DFT results

Crystal & Symmetry & System & Functional & Remark & Result \\
\hline
zinc-blende SiGe & F-43m & C on Si's site next to a vacancy of Si, an ordered alloy, net spin 0 μB at charge 0 and 1 μB at charge -1 & r²SCAN & the same atoms are lower as another defect; the spin is unsure; other motions may carry the capture; the carrier changes its orbital on the way; such barriers missed their lab check, and real ones can be far lower & Marcus barrier height for hole trapping at the defect with charge -1 0.07 eV \\
Si-I & - & indium at a substitutional site complexed with gold at a substitutional site, net spin 1 μB at charge +1 and 2 μB at charge 0 & DD-r2SCAN & the spin is unsure; such barriers missed their lab check, and real ones can be far lower & Marcus barrier height for hole trapping at the defect with charge 0 0.07 eV \\